In₅Rh₃Mg₂ [C2/c, #15] by r2SCAN -> volume per atom 20 A^3/atom
HfBaGeO₅ [C2/c, #15] by r2SCAN -> volume per atom 15 A^3/atom
Sn₂MgSrLi [I4̄m2, #119] by r2SCAN -> volume per atom 27 A^3/atom
MgCs₆Br₈ [Fm3̄m, #225] by r2SCAN+rVV10 -> volume per atom 47 A^3/atom
RhRb₂Br₂Cl₄ [I4/mmm, #139] by r2SCAN+rVV10 -> volume per atom 27 A^3/atom
Ba2AlSn3 [Cm] by r2SCAN -> volume per atom 34 A^3/atom
SnZrHf₂ [P4/mmm, #123] by r2SCAN -> volume per atom 22 A^3/atom
Ag6Cu6Sb4SeS12 [I-43m] by r2SCAN -> volume per atom 21 A^3/atom